Computed values

When Na6H2ClF3 (Cm) is calculated with HSE06, the bulk modulus is 32 GPa. We ran HSE06+D3 on Al2TeS4 (C2/m) (on the lattice of In2TeS4) and found that its bulk modulus is 8 GPa. We ran PET-OMat-S (machine-learned potential) on C2 N2 Nb3 W1 (P3m1, No. 156) and found that its bulk modulus is 315 GPa. When Nb10Sn7 (P-31m) is calculated with PBEsol, the bulk modulus is 159 GPa. When In1 La5 Se4 (I4/m, No. 87) is calculated with PET-OMat-S (machine-learned potential), the bulk modulus is 56 GPa. When C5H4N2O3Se2 (P-1, No. 2) is calculated with rVV10, the bulk modulus is 21 GPa. We ran PET-OMAD-S (machine-learned potential) on As2 Ga3 In1 Sb2 (R3m, No. 160) (under 8 GPa) and found that its bulk modulus is 89 GPa. When Ca2 Ga1 Ni3 (R-3m, No. 166) is calculated with HSE06, the bulk modulus is 85 GPa. We ran r²SCAN on Fe3 Ir13 (Amm2, No. 38) and found that its bulk modulus is 319 GPa. We ran r2SCAN+D3(BJ) on C6H14N2Te10 (P-1, No. 2) and found that its bulk modulus is 13 GPa. When MnAu2 (I4/mmm) is calculated with PBEsol, the bulk modulus is 155 GPa. When Co3Ga (Cmcm) (on the lattice of Co3Si) is calculated with PET-OMat-S (machine-learned potential), the bulk modulus is 219 GPa.